Calculated properties

crystal	symmetry	case	method	result
MnFe4Pd2Ni	P4/mmm	-	TASK	electronic DOS in a window of about ±0.4 eV centered on the Fermi energy 0.573 states/eV per atom; spin polarization near EF -57.83 %; highest spin moment of any atom 3.537 μ_B
Zr₆AuSn	Pm3̄	-	r2SCAN	electronic DOS in a window of about ±0.4 eV centered on the Fermi energy 0.797 states/eV per atom
Sc₇Hf₂	P3̄1m	-	SCAN+rVV10	electronic DOS in a window of about ±0.4 eV centered on the Fermi energy 1.514 states/eV per atom
Sr2MnPt3Si4	P-4m2	-	AM05	electronic DOS in a window of about ±0.4 eV centered on the Fermi energy 0.547 states/eV per atom; spin polarization near EF -6.74 %; highest spin moment of any atom 2.812 μ_B
VMo₃Ge₅Si₃	Pm	-	OFR2	electronic DOS in a window of about ±0.4 eV centered on the Fermi energy 0.277 states/eV per atom
Cd4S3Se	C2/m	-	PBEsol	electronic DOS in a window of about ±0.4 eV centered on the Fermi energy 0.225 states/eV per atom
HfRu2Ge	Fm-3m	Pb substituting for Ge, 1 in 8	HSE06	electronic DOS in a window of about ±0.4 eV centered on the Fermi energy 0.064 states/eV per atom
Nb₂Zn₃Ga	R3̄m	neutral Ga-on-Nb antisite (Ga_Nb), simulation box of 24 atoms	r2SCAN+SOC	electronic DOS in a window of about ±0.4 eV centered on the Fermi energy 0.418 states/eV per atom